Q: What does transition-state theory with Eckart tunneling on ωB97M-V//ωB97X-D3(BJ) give for the gas-phase protolysis InCp + N2H4 → In(NH2NH) + CpH (remark: this method missed its lab check on rates)?
A: The log₁₀ of the rate coefficient in cm³ molecule⁻¹ s⁻¹ at 100 °C in the high-pressure limit is -29.0, the log₁₀ of the rate coefficient in cm³ molecule⁻¹ s⁻¹ at 200 °C in the high-pressure limit is -25.7, the log₁₀ of the rate coefficient in cm³ molecule⁻¹ s⁻¹ at 300 °C in the high-pressure limit is -23.5 and the log₁₀ of the rate coefficient in cm³ molecule⁻¹ s⁻¹ at 400 °C in the high-pressure limit is -22.0.

Q: What does harmonic transition-state theory on optB88-vdW//rev-vdW-DF2 give for the reaction NH3* → NH2* + H* on Al-terminated D023-ZrAl3(110) (remark: the same calculation in rev-vdW-DF2 missed its lab check on barriers)?
A: The log10(kf/s⁻¹) at 200 °C is 4.1, the log10(kf/s⁻¹) at 300 °C is 5.5, the log10(kf/s⁻¹) at 400 °C is 6.6, the lg(k_rev/s⁻¹) at 300 °C, site-normalised, unit coverages is -2.3 and the log10 of the reaction probability per incident gas molecule at 300 °C is -2.1.

Q: What does RPBE//r²SCAN+rVV10 give for the reaction O-H* + VO(OiPr)3 → O-VO(OiPr)2* + iPrOH (first ligand exchange) on monoclinic HfO2(-111) with hydroxyl coverages of 2.3 OH/nm² (terminal) and 2.3 OH/nm² (bridging) (1.31 nm² cell) (remark: not checked against measurements; includes a rearrangement after desorption)?
A: The ΔE_des of the gaseous product is -1.40 eV.

Q: What does HSE06 ΔSCF give for a Hf atom (bonded to 5 O at 1.99 to 2.15 Å; 4.9 Å from the defect's centre; 0.8 Å into the amorphous HfO2 from the interface) at interstitial O (charge 0; 0.3 Å into the amorphous HfO2 from the interface) in a stack of a-HfO2/a-SiO2 stack (remark: atoms' shifts narrowly missed their lab check; one small model of the interface; a lower structure may be missing; the frozen core made Hf's shifts 21% too large in test molecules)?
A: The ΔEB(Hf 4f) referenced to the average line position inside the a-HfO2 layer without the defect is 0.21 eV.